DFT results

Calculations on an O atom (bonded to 2 In and 1 Ga; 3.09 Å from the defect) at an O vacancy holding two H (charge +2; as one H on metal and a hydroxyl; the missing O was bonded to 2 In and 1 Ga; nearest metals In at 2.0 Å, In at 2.1 Å, Ga at 2.8 Å, Ga at 3.0 Å and Ga at 3.4 Å) in amorphous 3:2:1 indium-gallium-zinc oxide with HSE06 on r2SCAN geometries (remark: such values missed their lab check; a learned potential made the glass) yield an electric quadrupole coupling constant C_Q of the O-17 nucleus of 4.96 MHz.
With r2SCAN with semicore states, we obtain for an O atom (bonded to 2 In and 2 Ga at 1.86 to 2.39 Å) in amorphous InGaO_x (In/Ga = 2/1) (defect-free, melt-quenched sample 4) (remark: such values missed their lab check; a learned potential made the glass) an electric quadrupole coupling constant C_Q of the O-17 nucleus of -3.83 MHz.
Calculations on an O atom (bonded to 3 Ga; 3.46 Å from the defect) at an O vacancy holding two H (charge +2; as one H on metal and a hydroxyl; the missing O was bonded to 2 Ga and 2 Zn; nearest metals Ga at 1.7 Å, Ga at 2.3 Å, Zn at 2.4 Å, Zn at 2.5 Å and Ga at 3.5 Å) in amorphous Ga-Zn oxide (Ga:Zn = 2:1) with r²SCAN (remark: such values missed their lab check; a learned potential made the glass) yield an electric quadrupole coupling constant C_Q of the O-17 nucleus of 6.41 MHz and an EFG asymmetry parameter η of 0.36.
Calculations on an O atom (bonded to 1 In and 2 Ga at 1.82 to 2.18 Å) in amorphous In-Ga oxide (In:Ga = 1:5) (defect-free, quenched sample 6) with r2SCAN with semicore states (remark: such values missed their lab check; a learned potential made the glass) yield an electric quadrupole coupling constant C_Q of the O-17 nucleus of 5.41 MHz.
Calculations on an O atom (bonded to 1 In and 3 Zn; 3.76 Å from the defect) at an O vacancy holding one H (charge -1; as H on metal; the missing O was bonded to 2 In and 2 Zn; nearest metals Zn at 1.9 Å, In at 1.9 Å, Zn at 2.4 Å, In at 2.6 Å and Zn at 3.0 Å) in amorphous InZnO_x (In/Zn = 1/2) with r²SCAN (remark: such values missed their lab check; a learned potential made the glass; it may ionize in a larger cell; metals trap two of the electrons, and in HSE06 such forms are almost never as stable as charge +1) yield an electric quadrupole coupling constant C_Q of the O-17 nucleus of -0.87 MHz and an EFG asymmetry parameter η of 0.36.
Calculations on an O atom (bonded to 1 In and 2 Ga; 2.76 Å from the defect) at an O vacancy (charge +2; the missing O was bonded to 1 In, 1 Ga and 1 Zn; nearest metals Ga at 2.4 Å, Zn at 2.6 Å, In at 2.6 Å, Ga at 2.8 Å and Ga at 2.9 Å) in amorphous 1:4:1 indium-gallium-zinc oxide with HSE06 on r2SCAN geometries (remark: such values missed their lab check; a learned potential made the glass) yield an electric quadrupole coupling constant C_Q of the O-17 nucleus of 5.93 MHz.
Calculations on an O atom (bonded to 2 In and 1 Ga; 3.74 Å from the defect) at interstitial H (charge -1; as a hydroxyl; nearest metals In at 2.4 Å, Ga at 2.5 Å, In at 2.5 Å, In at 2.6 Å and Zn at 2.7 Å) in amorphous 4:1:1 indium-gallium-zinc oxide with r²SCAN (remark: such values missed their lab check; a learned potential made the glass; it may ionize in a larger cell; metals trap two of the electrons, and in HSE06 such forms are almost never as stable as charge +1; includes a lasting rearrangement of the glass; the sign means little, as η is near 1) yield an electric quadrupole coupling constant C_Q of the O-17 nucleus of -3.42 MHz and an EFG asymmetry parameter η of 0.90.
With LAK on r2SCAN geometries, we obtain for an O atom (bonded to 3 In; 2.57 Å from the defect) at an O vacancy holding two H (charge 0; as two H on metals; the missing O was bonded to 4 In; nearest metals In at 2.0 Å, In at 2.2 Å, In at 2.3 Å, In at 2.4 Å and In at 3.3 Å) in amorphous In2O3 (remark: such values missed their lab check; a learned potential made the glass) an electric quadrupole coupling constant C_Q of the O-17 nucleus of 5.33 MHz.
Calculations on an O atom (bonded to 2 In and 2 Ga; to 2 In and 1 Ga without the defect; 2.79 Å from the defect) at an O vacancy holding one H (charge -1; as H on metal; the missing O was bonded to 1 In and 2 Ga; nearest metals Ga at 1.7 Å, Ga at 1.9 Å, In at 2.2 Å, In at 3.2 Å and Ga at 3.5 Å) in amorphous In-Ga oxide (In:Ga = 1:2) with r²SCAN (remark: such values missed their lab check; a learned potential made the glass; the structure isn't a minimum in HSE06; metals trap two of the electrons, and in HSE06 such forms are almost never as stable as charge +1) yield an electric quadrupole coupling constant C_Q of the O-17 nucleus of 2.85 MHz and an EFG asymmetry parameter η of 0.46.
With r²SCAN, we obtain for an O atom (bonded to 2 Ga and 1 Zn; 3.50 Å from the defect) at an O vacancy with one H 2.2 Å away (charge -1; as H on metal; the missing O was bonded to 1 Ga and 3 Zn; the metals nearest to the vacant site are Zn at 1.5 Å, Zn at 1.9 Å, Zn at 2.1 Å, Ga at 2.3 Å and Ga at 3.4 Å) in amorphous Ga-Zn oxide (Ga:Zn = 1:1) (remark: such values missed their lab check; a learned potential made the glass; the structure isn't a minimum in HSE06; metals trap two of the electrons) an electric quadrupole coupling constant C_Q of the O-17 nucleus of 5.85 MHz and an EFG asymmetry parameter η of 0.68.
With r²SCAN, we obtain for an O atom (bonded to 3 In and 1 Zn; to 2 In and 1 Zn without the defect; 3.04 Å from the defect) at interstitial H (charge -1; as a hydroxyl; nearest metals Ga at 2.3 Å, In at 2.8 Å, In at 2.8 Å, In at 2.9 Å and Ga at 2.9 Å) in amorphous 2:3:1 indium-gallium-zinc oxide (remark: such values missed their lab check; a learned potential made the glass; metals trap two of the electrons, and in HSE06 such forms are almost never as stable as charge +1; includes a lasting rearrangement of the glass) an electric quadrupole coupling constant C_Q of the O-17 nucleus of 2.09 MHz and an EFG asymmetry parameter η of 0.12.
Calculations on an O atom (bonded to 3 In and 1 Zn at 1.96 to 2.37 Å) in amorphous In-Zn oxide (In:Zn = 2:1) (defect-free, quenched sample 6) with r2SCAN with semicore states (remark: such values missed their lab check; a learned potential made the glass) yield an electric quadrupole coupling constant C_Q of the O-17 nucleus of 4.03 MHz.
Calculations on an O atom (bonded to 1 In, 1 Ga and 2 Zn; 2.90 Å from the defect) at an O vacancy holding one H (charge -1; as H on metal; the missing O was bonded to 1 In and 2 Zn; nearest metals Zn at 1.8 Å, Zn at 2.0 Å, In at 2.1 Å, In at 3.3 Å and Ga at 3.4 Å) in amorphous 3:1:2 indium-gallium-zinc oxide with HSE06 on r2SCAN geometries (remark: such values missed their lab check; a learned potential made the glass; it may ionize in a larger cell; metals trap two of the electrons, and in HSE06 such forms are almost never as stable as charge +1) yield an electric quadrupole coupling constant C_Q of the O-17 nucleus of -2.15 MHz.
With r2SCAN with semicore states, we obtain for an O atom (bonded to 1 Ga and 2 Zn at 1.84 to 1.95 Å) in amorphous GaZnO_x (Ga/Zn = 1/2) (defect-free, melt-quenched sample 7) (remark: such values missed their lab check; a learned potential made the glass) an electric quadrupole coupling constant C_Q of the O-17 nucleus of 4.16 MHz.
With r²SCAN, we obtain for an O atom (bonded to 1 In and 2 Ga; 2.91 Å from the defect) at an O vacancy (charge +2; the missing O was bonded to 3 In and 1 Ga; nearest metals In at 2.1 Å, Ga at 2.4 Å, In at 2.5 Å, In at 2.7 Å and Ga at 3.3 Å) in amorphous In-Ga oxide (In:Ga = 3:1) (remark: such values missed their lab check; a learned potential made the glass; the sign means little, as η is near 1) an electric quadrupole coupling constant C_Q of the O-17 nucleus of 4.55 MHz and an EFG asymmetry parameter η of 0.96.
Calculations on an O atom (bonded to 1 In, 1 Ga and 2 Zn; 3.82 Å from the defect) at an O vacancy holding one H (charge +1; as H on metal; the missing O was bonded to 2 Ga and 2 Zn; nearest metals Ga at 1.8 Å, Ga at 1.9 Å, Zn at 2.5 Å, Zn at 2.7 Å and Zn at 3.3 Å) in amorphous 1:1:4 indium-gallium-zinc oxide with r²SCAN (remark: such values missed their lab check; a learned potential made the glass; includes a lasting rearrangement of the glass) yield an electric quadrupole coupling constant C_Q of the O-17 nucleus of -3.59 MHz and an EFG asymmetry parameter η of 0.20.